Computed values

Q: What does PW91 give for HfMoCN (space group R3m, #160) (remark: doubtful: it includes the strain energy of another functional's geometry)?
A: The formation energy is -0.78 eV/atom.

Task: estimate the GGA-PBEsol result for CuCoTiO4 (space group Imma).
Answer: formation energy -1.82 eV/atom